DFT results

| Compound | Symmetry | System | Method | Remark | Product ρλ of resistivity and mean free path (constant mean free path, along a) [×10⁻¹⁶ Ω m²] | Product ρλ of resistivity and mean free path (constant mean free path, along b) [×10⁻¹⁶ Ω m²] | Product ρλ of resistivity and mean free path (constant mean free path, along c) [×10⁻¹⁶ Ω m²] | Product ρλ of resistivity and mean free path (constant mean free path, from the conductivity's mean over directions) [×10⁻¹⁶ Ω m²] |
|---|---|---|---|---|---|---|---|---|
| Sr$_{3}$Rh$_{8}$B$_{6}$ | Fmmm | r2SCAN-relaxed structure, a < b < c | r2SCAN | - | 20.9 | 23.9 | 21.4 | 22.0 |
| AuTlSb | Pna21 | r2SCAN structure, axes c < a < b | r²SCAN + spin-orbit coupling | without dispersion, so weakly bound layers or chains may lie too far apart | 94.7 | 51.5 | 83.2 | 71.5 |